Calculated properties

Compound & Space group & Case & Theory & Remark & Result & measured \\
\hline
Cu$_{3}$GaAl$_{8}$O$_{15}$ & No. 1 & - & r2SCAN & or more & effective hole mass m$_{h}$* along the direction of largest mass 50 m0 & - \\
La$_{2}$Ni$_{2}$Se & No. 65 & - & r2SCAN & - & bulk modulus B 62 GPa & - \\
Cs$_{5}$Cd$_{4}$As$_{2}$Te$_{2}$I$_{3}$ & No. 123 & - & r2SCAN & - & net magnetic moment μ 0.00 μB per atom & - \\
LuNb$_{3}$O$_{6}$ & No. 189 & interstitial helium & r2SCAN & - & Δμ$_{tot}$ of the cell upon incorporation of a single He atom 0.00 μ_B & - \\
chalcopyrite BeSiAs$_{2}$ & - & (110) surface plane & r2SCAN & - & E$_{vac}$ − E$_{VBM}$ 5.45 eV & - \\
V$_{3}$AuC$_{2}$ & No. 164 & - & r2SCAN & - & cell volume per atom 11.3 Å³/atom & - \\
Na$_{2}$BaBi$_{3}$TcO$_{13}$ & No. 147 & - & HSE06 & - & calculated smallest direct gap 2.72 eV; calculated energy gap including spin-orbit interaction 2.70 eV & - \\
Li4CuGa2SbS8 & P-42m & - & r2SCAN+rVV10 & - & E$_{f}$ -0.95 eV per atom & - \\
rock-salt ZrN & - & - & r2SCAN & - & ρ$_{calc}$ 7.25 g cm⁻³; cohesive energy 7.18 eV per atom; electronic density of states at the Fermi level N(E$_{F}$) 0.325 per eV per atom & density = 7.3 g/cm³ (rocksalt, X-ray density), cohesive energy = 335 kcal/mol, or 7.26 eV per atom \\
SrY$_{9}$Ga$_{2}$S$_{8}$ & No. 10 & (301) surface plane & PBEsol & - & work function 2.98 eV & - \\
Ag$_{3}$As$_{2}$O$_{7}$ & No. 62 & (011) surface plane, slab: large & RPBE & relaxed again to an a axis 21% longer than its try's & energy of hydrogen adsorption with the revised Perdew–Burke–Ernzerhof (RPBE) functional -1.41 eV & - \\
CaLaAsTe & No. 123 & - & PBEsol & - & cell volume per atom 29.9 Å³/atom & - \\
Zr$_{3}$NbP$_{8}$ & No. 6 & interstitial hydrogen & r2SCAN & - & H binding energy (one added atom) -1.15 eV; ΔV on adding one H atom 6.4 Å3; Δμ$_{tot}$ of the cell upon incorporation of a single H atom 0.00 μ_B & - \\
KCu$_{4}$Se$_{3}$ & No. 123 & (101) surface plane & r2SCAN & - & surface energy per unit area 0.29 J/m2 & - \\
GaAlSe$_{2}$S & No. 164 & - & r2SCAN+rVV10 & - & calculated band gap 1.80 eV & - \\
LaAsN$_{2}$ & No. 14 & (010) surface plane & r2SCAN & - & E$_{vac}$ − E$_{VBM}$ 3.17 eV & - \\
La$_{2}$Ir$_{2}$O & No. 227 & - & r2SCAN & - & ρ$_{calc}$ 11.98 g cm⁻³; signed distance to the hull of all other phases (positive above) 173 meV atom⁻¹; cohesive energy 6.57 eV per atom; electronic density of states at the Fermi level N(E$_{F}$) 0.57 per eV per atom & - \\
Pt$_{4}$Zn$_{3}$Al & No. 123 & - & r2SCAN & - & E$_{f}$ -0.75 eV per atom & - \\
MnHfN$_{2}$ & No. 33 & - & HSE06 & - & net magnetic moment μ 0.00 μB per atom & - \\
Ti$_{4}$C$_{3}$N & No. 139 & - & r2SCAN & - & ρ$_{calc}$ 5.04 g cm⁻³; signed distance to the hull of all other phases (positive above) -2 meV atom⁻¹; cohesive energy 7.05 eV per atom; electronic density of states at the Fermi level N(E$_{F}$) 0.22 per eV per atom & - \\
B6 N6 Zn1 & P-1 & (010) slab & r2SCAN & - & surface energy per unit area 0.04 J/m2 & - \\
CaTi$_{2}$Ta$_{4}$N$_{10}$ & No. 38 & - & r2SCAN & - & signed distance to the hull of all other phases (positive above) 46 meV atom⁻¹ & - \\
Li17Mg18Ni4 & I4/mmm & (001) surface, no spin & PBEsol & - & work function 2.99 eV & - \\
Pt2Bi & P63/mmc & - & r2SCAN+rVV10 & - & ρ$_{calc}$ 17.64 g cm⁻³; signed distance to the hull of all other phases (positive above) 241 meV atom⁻¹; cohesive energy 4.87 eV per atom; electronic density of states at the Fermi level N(E$_{F}$) 0.44 per eV per atom & - \\